First-principles data

Within r2SCAN+rVV10, ZnBeTe2 in Cm is found to have an isochoric specific heat at 298 K of 0.273 J/(g K).
Within DFT-r2SCAN, BiMgO(PO4) in P21/c is found to have a static dielectric constant of 13.1.
Within r2SCAN+SOC, antiperovskite Sc3AlC in Pm-3m (remark: The undoped crystal's own electrons and holes change the coefficient by 10 μV/K or more up to 10²⁰ per cm³ at 300 K, up to 10²¹ at 600 K and up to 10²¹ at 900 K, and the second set's often at heavier doping and lower temperature too. Those values, of which some even have their sign reversed, hang on the overlap, and on giving electrons and holes the same relaxation time. r2SCAN can close a real gap. HSE06 gives these bands no gap) is found to have a undoped carriers of each sign (300 K) of 1.5e+20 per cm³, a undoped carriers of each sign (600 K) of 2.3e+20 per cm³ and a undoped carriers of each sign (900 K) of 3.7e+20 per cm³.
Within DFT-r2SCAN, La2Zr2O5Se2 in I4/mmm is found to have a formation energy of -3.33 eV/atom.
ZnScCrS4 in Imma was studied in DFT-r2SCAN, where its formation energy equals -1.43 eV/atom.
Within r2SCAN+SOC, KAg2SbS4 in I-42m (remark: The undoped crystal's own electrons and holes change the coefficient by 10 μV/K or more up to 10¹⁹ per cm³ at 900 K, and the second set's often at heavier doping and lower temperature too. Those values hang on the gap, and on giving electrons and holes the same relaxation time. r2SCAN usually makes a gap too narrow. HSE06 gives these bands a gap of 1.28 eV) is found to have a undoped Seebeck coefficient (300 K) of -386 μV/K, a undoped Seebeck coefficient (600 K) of -205 μV/K and a undoped Seebeck coefficient (900 K) of -139 μV/K.
Within r2SCAN+rVV10, TlDyTe2 in R-3m (remark: 4f levels left out) is found to have a theoretical band gap of 0.73 eV.
Negative charge carriers (e⁻) in Be2TeSe in P-4m2 was studied in HSE06+SOC, where its highest power factor over relaxation time (300 K) equals 4.8 ×10¹⁰ W/(m K² s), its highest power factor over relaxation time (600 K) equals 18 ×10¹⁰ W/(m K² s) and its highest power factor over relaxation time (900 K) equals 38 ×10¹⁰ W/(m K² s).
Within r2SCAN+U+rVV10, CdI2-type VCl2 in P-3m1 is found to have a mean on site force constant (V) of 152 N/m and a mean on site force constant (Cl) of 96 N/m.
SrLaAgTe2S in Cmcm was studied in HSE06+SOC, where its undoped Seebeck coefficient (a, 900 K) equals -43 μV/K, its undoped Seebeck coefficient (b, 900 K) equals 147 μV/K and its undoped Seebeck coefficient (c, 900 K) equals -423 μV/K.
Within DFT-r2SCAN, Ba3Cr2S6 in R-3c (at a temperature of 300 K) is found to have a lattice thermal conductivity within one 100 nm grain (a) of 1.2 W/(m K), a lattice thermal conductivity within one 100 nm grain (b) of 1.2 W/(m K) and a lattice thermal conductivity within one 100 nm grain (c) of 2.5 W/(m K).
LaScNi2Si2 in P-3m1 was studied in DFT-r2SCAN, where its superconducting temperature at other mu star (0.10) equals 0.61 K and its superconducting temperature at other mu star (0.16) equals 0.00 K.
Within r2SCAN+U, Ti3V5O16 in Cm is found to have a nearest neighbours (V–O) of 1.84 Å and a nearest neighbours (Ti–O) of 1.91 Å.
P-type carriers in K2(HCO3)F·H2O in P21/m was studied in HSE06+SOC (remark: The holes are so heavy that they may hop rather than move in bands, which the calculation assumes), where its Seebeck coefficient at 300 K (doping 1e+18 per cm³) equals 819 μV/K, its Seebeck coefficient at 300 K (doping 1e+19 per cm³) equals 621 μV/K, its Seebeck coefficient at 300 K (doping 1e+20 per cm³) equals 422 μV/K and its Seebeck coefficient at 300 K (doping 1e+21 per cm³) equals 218 μV/K.
Within r2SCAN+U, MnVF4 in P21/c (at 300 K) is found to have a cubic forces at classical thermal displacements percent of harmonic of 23, a four phonon percent of heat carrying phonons scattering of 14 and a tunnelling percent of conductivity of 7.
Cd2Mn3O8 in C2/m was studied in r2SCAN+U, where its rms displacement at 298 K (Cd, a) equals 0.070 Å, its rms displacement at 298 K (Cd, b) equals 0.076 Å, its rms displacement at 298 K (Cd, c) equals 0.078 Å, its rms displacement at 298 K (Mn, a) equals 0.065 Å, its rms displacement at 298 K (Mn, b) equals 0.058 Å and its rms displacement at 298 K (Mn, c) equals 0.057 Å.